Computed values

formula; space group; case; functional; CQ(⁷³Ge) [MHz]; EFG asymmetry (Vxx − Vyy)/Vzz; Voronoi spin population of the atom [electrons]
α-quartz GeO2; #152; V_Ge-F_O, charge 0, spin 1/2, about C1 symmetry, nucleus: Ge with 4 O at 1.73 to 1.74 Å, 4.39 Å from the atom with the most spin; DFT-HSE06; 7.32; 0.79; 0.000